DFT results

DFT (r2SCAN) predicts that the InPd2Y2 (100) surface (P4/mbm) (thickness t = 11.5 Å) has a DOS within ~0.2 eV of E_F of 0.562 states/eV per atom.
DFT (r2SCAN) predicts that C5Ti4W4 (R3m) has an a-axis length of 6.027 Å and a lattice parameter c of 14.75 Å.
vdW-DF3-opt2 predicts that the AlIrLiNb (110) surface (F-43m) (thickness t = 6.5 Å) has a work function φ of 3.86 eV.
DFT (r2SCAN) predicts that an Al(Zn) center (site 1 of 3) in CuPd3Sr2Zn4 (P-4m2) (12.5% Al doping) has an a-axis length of 4.339 Å, an average bond length at the dopant site (4 nearest neighbors) of 2.513 Å and a relative change in mean atomic volume of 0.384 %.
BEEF-vdW predicts that a Nb(Hf) center (site 5 of 5) in Hf5Se7Te3 (P3m1) (substituted fraction x = 1/15) has a DOS within ~0.4 eV of E_F of 0.293 states/eV per atom.
hybrid DFT (HSE06) gives the GeNiZr (010) surface (Pnma) (thickness t = 3.9 Å) (remark: doubtful) a computed minimum direct energy gap of 0.569 eV.
HSEsol gives the (001) surface of Ba2Sr6Ca (C2/m) (11.9 Å film) a DOS within ~0.2 eV of E_F of 1.285 states/eV per atom.
DFT-PBEsol predicts that Cs4Pd2SeTe3 (Pm) has a hole conductivity effective mass (directional harmonic mean) of 1.732 mₑ, a modulus of rigidity (Hill average) of 6.32 GPa, a Hill Young's modulus E_H of 17.43 GPa, a highest Γ-point phonon frequency of the simulation cell of 211.4 1/cm, a ν_VRH of 0.379 and a polycrystalline longitudinal sound velocity of 2.386 km/s.
r²SCAN+D4+SOC predicts that the (11-20) surface of LiSrP (P-6m2) (8.5 Å film) has a computed minimum direct energy gap of 0.729 eV.
optB86b-vdW gives a neutral Mg(Se) center (next to 1 Mg and 3 Zn) in Mg3S4Se2Zn3 (Cm) (36-atom host supercell) a computed max. energy gap near E_F of 1.034 eV and a computed gap between the highest occupied and lowest unoccupied levels of 1.034 eV.
DFT-PBEsol predicts that a Pd(Ni) center in CuNi4Zr (F-43m) (substituted fraction x = 1/16) has a DOS within ~0.4 eV of E_F of 0.709 states/eV per atom.
DFT (r2SCAN) predicts that a neutral Cu(Al) center (next to 8 Al and 4 W) in Al4CuRuW2 (Pmm2) (32 atoms per supercell, pure elements as reference) has an E_f of 1.28 eV.